According to r²SCAN, tetragonal H₆Mg₂V (space group P4₂/mnm) has an energy of formation of -0.24 eV/atom.

According to r²SCAN, rhombohedral I₂Ir₃Te₆ (space group R3̄) has an energy of formation of -0.10 eV/atom.